First-principles data

[SCC-DFTB (tight binding)] hcp Ag (space group P6₃/mmc, hexagonal), biaxial ε∥ = +2.4%, (101̄0) plane (remark: without LO-TO splitting): highest zone-center phonon frequency = 107 cm⁻¹
[MACE-MPA-0 (machine-learned potential)] Ge₇C (space group P4̄3m, cubic) (remark: without LO-TO splitting): highest zone-center phonon frequency = 410 cm⁻¹
[MACE-MPA-0 (machine-learned potential)] Al₉NbTi₂ (space group C2/m, monoclinic) (remark: without LO-TO splitting): highest zone-center phonon frequency = 367 cm⁻¹
[PET-OMat-S (machine-learned potential)] ZnCdSeTe (space group R3m, rhombohedral), biaxial ε∥ = -3.6%, (101̄0) plane (remark: without LO-TO splitting): highest zone-center phonon frequency = 211 cm⁻¹